[r²SCAN] ordered Sn0.8Ge0.2Te (I4/mmm), uniaxial strain ε = -1.5% along [001] (remark: doubtful: the gap is so narrow that the bands may be crossed or inverted): computed smallest valence-to-conduction band gap at the same k-point = 0.040 eV